First-principles data

HSE06 hybrid DFT run on CdCN2 (R-3m), Mn substituting for Cd, 12.5% Mn finished: calculated largest gap near EF = 3.160 eV, calculated HOMO-LUMO gap = 3.160 eV, net spin magnetic moment per cell = 5 μ_B, highest spin moment of any atom = 4.501 μ_B